First-principles data

compound & symmetry & case & method & remark & result \\
\hline
hexagonal GaBNAs & P-6m2 & -1% biaxial strain in the (0001) plane & LC-ωPBE & - & calculated band gap 4.15 eV \\
HgZnSe2 & R3m & - & DFT-PBEsol & - & lowest optical phonon at the zone centre (negative if imaginary) 31.03 cm⁻¹; mean lattice thermal conductivity at 300 K 1.946 W/(m K); lattice thermal conductivity across the c axis at 300 K 2.236 W/(m K); mean lattice thermal conductivity at 300 K with a single isotope of each element 1.965 W/(m K) \\
monoclinic SrBaH3Br & C2/m & - & DFT-HSE06 & doubtful: it includes the strain energy of another functional's geometry & energy of mixing from Ba2H3Br and Sr2H3Br in the P-3m1 structure 6.436 meV/atom \\
rhombohedral LaH2I & R-3m & - & rVV10 & - & lowest optical phonon at the zone centre (negative if imaginary) 36.60 cm⁻¹ \\
cubic GaSc3N & Pm-3m & - & DFT-r2SCAN & - & volume 16.8 Å³ per atom \\
monoclinic ordered InSeBr0.5I0.5 & Cm & - & rVV10 & doubtful: it relaxed to a cell whose proportions differ from the given one's by over 8% & bulk modulus 20 GPa \\
hexagonal SnPdTi & P6_3/mmc & - & LAK & - & formation energy -0.37 eV per atom \\
hexagonal Ga3NiRu2Zr3 & P-62m & - & DFT-PBEsol & - & lowest optical phonon at the zone centre (negative if imaginary) 113.6 cm⁻¹ \\
cubic GaCu7 & Fm-3m & - & HSE12s & - & calculated band gap 0.00 eV \\
cubic Cd8PtCu3 & Pm-3m & - & DFT-r2SCAN & - & density of states within about 0.4 eV of the Fermi level 0.387 states/eV per atom; highest zone-centre vibration of the computed cell 168.8 cm⁻¹; energy of mixing from PtCd2 and CuCd2 in the Fm-3m structure 9.366 meV/atom \\
tetragonal AuZr2Mg & P4mm & - & HSE12s & - & calculated band gap 0.00 eV \\
BaZnMgTe3 & Cmcm & - & DFT-r2SCAN & - & density 5.396 g/cm³; mean distance to the nearest neighbour 2.906 Å; lattice constant a 4.500 Å; lattice constant b 15.21 Å; lattice constant c 10.96 Å; mean distance from the Zn site to its 6 nearest neighbours 3.020 Å \\